Simulation summary

| Crystal | Space group | Theory | Result |
|---|---|---|---|
| monoclinic Ag2 Pt1 Zn6 | C2/c, monoclinic | DFT-r2SCAN | resistivity times mean free path along worst axis 12.8 ×10⁻¹⁶ Ω m² |
| tetragonal Al1 Cu1 Nb1 | I4mm, tetragonal | DFT-r2SCAN | resistivity times mean free path along worst axis 37.5 ×10⁻¹⁶ Ω m² |
| Sr2PdAs2 | C2/m | r2SCAN+rVV10 | resistivity times mean free path along worst axis 164 ×10⁻¹⁶ Ω m² |
| orthorhombic As3 Ni5 Sr1 | Cmcm, orthorhombic | DFT-r2SCAN | resistivity times mean free path along worst axis 31.4 ×10⁻¹⁶ Ω m² |
| tetragonal Au1 Si1 Sr1 Zn2 | I4mm, tetragonal | DFT-r2SCAN | resistivity times mean free path along worst axis 16.8 ×10⁻¹⁶ Ω m² |
| tetragonal Ru1 Sc2 Zn2 | I4/mmm, tetragonal | DFT-r2SCAN | resistivity times mean free path along worst axis 26.1 ×10⁻¹⁶ Ω m² |
| hexagonal Ag1 Cu2 Pd6 | P-6m2, hexagonal | DFT-r2SCAN | resistivity times mean free path along worst axis 15.4 ×10⁻¹⁶ Ω m² |
| HfAu4Zn3 | P4/mmm | DFT-r2SCAN | resistivity times mean free path along worst axis 11.4 ×10⁻¹⁶ Ω m² |
| orthorhombic Bi1 Zr2 | Cmcm, orthorhombic | DFT-r2SCAN | resistivity times mean free path along worst axis 21.5 ×10⁻¹⁶ Ω m²; spin polarisation of current 22 % |
| orthorhombic Mg5 Sn2 | Ibam, orthorhombic | DFT-r2SCAN | resistivity times mean free path along worst axis 17.6 ×10⁻¹⁶ Ω m² |
| Y8NSe3S4 | R-3m | DFT-r2SCAN | resistivity times mean free path along worst axis 27.1 ×10⁻¹⁶ Ω m² |
| LaNiIn4 | Cmcm | DFT-r2SCAN | resistivity times mean free path along worst axis 30.2 ×10⁻¹⁶ Ω m² |